crystal, case, functional, remark, result
an extra Be atom in amorphous Ti47N33O20, "relaxed from the largest voids, mean over sites", r2SCAN, a learned potential made the glass, magnetic moment of Be at its equilibrium site 0 μB; dNN of Be at its relaxed site 1.60 Å
single interstitial Be atom in a-Ni50Ta50, "relaxation started from the biggest holes in the network, averaged over sites", r2SCAN, a learned potential made the glass, "μ(Be) at the saddle point, lowest-barrier hop 0 μB; dNN(Be) at the saddle point of the lowest-barrier hop 2.07 Å"